According to r²SCAN, ordered ZnSe₀.₇₅Te₀.₂₅ in P3m1, #156 has an electron effective mass of 0.13 m_e.
At the PBE level, ordered Sn₀.₂₅Si₀.₂₅Ge₀.₅ in P4̄m2, #115 ((001)-plane biaxial strain: +2%) shows an energy relative to the unstrained cell of 6.380 meV/atom and a mean in-plane stress, positive in tension of 1.972 GPa.